Simulation summary

formula, symmetry, system, experiment, method, remark, formation energy [eV per atom]
ordered InSe0.5S0.5, No. 186, "isolated sheet, thickness 1 layer", -, PW91, doubtful: it includes the strain energy of another functional's geometry, -0.5
In2Al5, No. 12, -, -, PET-OMat-S (machine-learned potential), -, 0.1
ordered W0.5Mo0.5S2, No. 12, "isolated sheet, thickness 1 layer", -, PBE+D3(BJ), -, -0.9
YScN2, No. 129, -, -, PET-MAD-S 1.6+D3(BJ) (machine-learned potential), -, -2.1
Ge2Sb2Se2S3, No. 8, -, -, DFT (LDA), -, -0.3
ZrHf2SiO8, No. 47, -, -, PW91, -, -3.2
Cs3CdPb2F9, No. 164, -, -, PET-MAD-S 1.6+D3(BJ) (machine-learned potential), -, -2.8
NaTl, No. 227, -, "formation enthalpy = -33.08 kJ/mol, or -0.1714 eV/atom (298 K)", PET-OMat-S (machine-learned potential), -, -0.1
sinoite (Si2N2O), -, -, "formation enthalpy = -925 kJ/mol (sinoite, 298.15 K)", DFT (LDA), doubtful: it includes the strain energy of another functional's geometry, -1.9
ordered HfSe1.5S0.5, -, isolated sheet, -, TPSS, doubtful: it includes the strain energy of another functional's geometry, -1.5
In6Al2As5PSb2, No. 44, -, -, DFT-r2SCAN, -, -0.4
TlInP2, No. 160, -, -, SevenNet-l3i5 (machine-learned potential), -, 0.0
spinel Lu2MgS4, -, -, -, DFT-PBE, doubtful: it includes the strain energy of another functional's geometry, -1.9
delafossite CuInO2, -, -, -, PBE+D3, doubtful: it includes the strain energy of another functional's geometry, -1.1
TiSiN2O, No. 8, -, -, DFT (LDA), doubtful: it includes the strain energy of another functional's geometry, -2.0
Cd2Mn3Te5, No. 160, -, -, PET-OMat-S (machine-learned potential), not the ground state, -0.2
Fe2CoNiB2, No. 42, -, -, PET-OMat-S (machine-learned potential), -, -0.3
Ba2Pd4Bi3As, No. 107, -, -, DFT-PBEsol, -, -0.5
AgCuI2, No. 156, -, -, MACE-MPA-0 (machine-learned potential), -, -0.3
CdMgSSe, No. 160, -, -, DFT (LDA), doubtful: it includes the strain energy of another functional's geometry, -1.0
ReTe2, No. 205, -, -, DFT-PBE, doubtful: it includes the strain energy of another functional's geometry, 0.3
Na3BiO4, No. 13, -, formation enthalpy = -288 kcal/mol (298 K), MACE-MPA-0 (machine-learned potential), -, -1.5
CrGe2SeS2, Immm, -, -, SCAN, doubtful: it includes the strain energy of another functional's geometry, -0.4
In3PAsSb, No. 44, -, -, DFT-r2SCAN, doubtful: it includes the strain energy of another functional's geometry, -0.3
Pb2Ge2SSe2Te, -, isolated sheet, -, DFT-r2SCAN, doubtful: it includes the strain energy of another functional's geometry, -0.2
HgSb2O6, No. 162, -, -, DFT-PBE, doubtful, -1.2
Cd2SiGeO6, No. 148, -, -, RPBE, doubtful: it includes the strain energy of another functional's geometry, -1.3
Cs2GeCS, No. 187, -, -, PBE+D3(BJ), doubtful: it includes the strain energy of another functional's geometry, 0.3
ThCr2Si2-type BaRu2As2, -, -, -, DFT-PBE, -, -0.7
Sr3CrN3, No. 176, -, -, SevenNet-0 (machine-learned potential), -, -0.9
RuCo3Al4, No. 123, -, -, DFT-PBEsol, -, -0.6
hexagonal Na3Sb, No. 194, -, formation enthalpy = -200 kJ/mol, DFT (LDA), -, -0.5